## Cd₂AsI (I4̄2d), carriers: holes
PBEsol, with the gap widened to HSE06's results
high-frequency dielectric constant with the band gap corrected to the HSE06 value: 6.8
static relative permittivity ε_r with the bandgap opened to match HSE06: 12.1

## HgMo3S6 (P6322)
r2SCAN+rVV10 results
net magnetization: 0.00 Bohr magnetons per atom

## SnCaLi₂GeTe₄ (Cm)
r2SCANh results
average volume per atom: 28.4 A^3/atom

## Mg₃Li₁₂Si₄ (I4̄3d)
r2SCAN meta-GGA results
modulus of elasticity in shear: 37 GPa